{"compound": "AlN", "space_group": "P63mc", "system": "Y_Al at the perfect basal screw dislocation, Burgers vector 1/3⟨11-20⟩, line along ⟨11-20⟩, core structure: shuffle set, in the middle of a six-membered ring, one defect per 12.4 Å of line", "method": "r2SCAN", "dNN(Y) at the dislocation core, q = 0 [Å]": 2.22, "Loewdin partial charge of the yttrium atom at the dislocation core, for overall defect charge 0 [e]": 1.08, "distance of the lowest-energy site from the dislocation core centre, charge state 0 [Å]": 1.2, "percentage excess in Voronoi volume, in the pristine core, at its preferred site in charge state 0 [%]": 3.4}
{"compound": "interstitial Y atom in amorphous hydrogenated silicon carbonitride, a-SiCN:H, containing 21 at.% H", "system": "charge state 0, averaged over the lowest-energy site in each cell", "method": "r2SCAN", "remark": "this method missed its lab check; the glass is a bond-switching model; the guest binds to a flaw of the glass in some cells", "NN distance around Y [Å]": 2.17}